DFT results

crystal & symmetry & system & method & result & experiment \\
\hline
WNi4Os3 & P-6m2 & - & r2SCAN & density ρ 16.09 g cm⁻³; energy relative to competing phases 148 meV per atom; E$_{coh}$ 6.26 eV per atom; density of states at the Fermi level 0.91 per eV per atom & - \\
Ni$_{2}$MgGe & No. 225 & - & r2SCAN & density ρ 7.14 g cm⁻³; E$_{coh}$ 3.97 eV per atom; density of states at the Fermi level 0.509 per eV per atom & - \\
Rh$_{3}$Lu$_{2}$Ge & No. 194 & - & r2SCAN & density ρ 11.90 g cm⁻³; energy relative to competing phases 16 meV per atom; E$_{coh}$ 5.75 eV per atom; density of states at the Fermi level 0.57 per eV per atom & - \\
Al$_{7}$Ca$_{2}$Sr$_{5}$ & No. 166 & - & r2SCAN & density ρ 2.89 g cm⁻³; energy relative to competing phases 45 meV per atom; E$_{coh}$ 2.96 eV per atom; density of states at the Fermi level 0.65 per eV per atom & - \\
MgCm$_{2}$TiO$_{6}$ & No. 148 & - & r2SCAN & density ρ 9.37 g cm⁻³; energy relative to competing phases 13 meV per atom; E$_{coh}$ 6.51 eV per atom & - \\
MnKI$_{3}$ & No. 62 & - & PBE & density ρ 4.23 g cm⁻³; energy relative to competing phases 27 meV per atom; E$_{coh}$ 2.58 eV per atom & - \\
SmZn5 & P6/mmm & - & PBE & density ρ 7.54 g cm⁻³; energy relative to competing phases 2 meV per atom; density of states at the Fermi level 0.36 per eV per atom & - \\
Pb5I2F8 & R3m & - & r2SCAN+rVV10 & density ρ 8.03 g cm⁻³; energy relative to competing phases 46 meV per atom; E$_{coh}$ 3.89 eV per atom & - \\
Ni$_{2}$Te & No. 129 & - & r2SCAN+rVV10 & density ρ 9.32 g cm⁻³; energy relative to competing phases 95 meV per atom; E$_{coh}$ 4.15 eV per atom; density of states at the Fermi level 0.75 per eV per atom & - \\
TiVNi & Cmcm & no spin & r2SCAN & density ρ 6.47 g cm⁻³; E$_{coh}$ 4.88 eV per atom; density of states at the Fermi level 1.469 per eV per atom & - \\
perovskite CoCaH$_{3}$ & - & - & PBE & density ρ 3.88 g cm⁻³; energy relative to competing phases 40 meV per atom; E$_{coh}$ 3.17 eV per atom & - \\
Au$_{3}$Mn$_{4}$Li$_{2}$ & No. 38 & - & r2SCAN & density ρ 9.76 g cm⁻³; E$_{coh}$ 3.26 eV per atom; density of states at the Fermi level 0.277 per eV per atom & - \\
CrTiTe2 & P-3m1 & - & r2SCAN & density ρ 6.28 g cm⁻³; energy relative to competing phases 107 meV per atom; E$_{coh}$ 3.72 eV per atom; density of states at the Fermi level 0.47 per eV per atom & - \\
RhPSe & R3 & - & r2SCAN & density ρ 7.13 g cm⁻³; energy relative to competing phases 6 meV per atom; E$_{coh}$ 4.54 eV per atom & RhPSe (pyrite type, P213): density = 7.26 g/cm³ (298 K, ordered, X-ray density) \\
Ir$_{2}$Fe$_{3}$ & No. 83 & - & r2SCAN & density ρ 13.83 g cm⁻³; energy relative to competing phases 27 meV per atom; E$_{coh}$ 5.81 eV per atom; density of states at the Fermi level 0.40 per eV per atom & - \\
NiCo$_{7}$ & No. 194 & - & r2SCAN & density ρ 9.16 g cm⁻³; energy relative to competing phases 22 meV per atom; E$_{coh}$ 4.71 eV per atom; density of states at the Fermi level 0.75 per eV per atom & - \\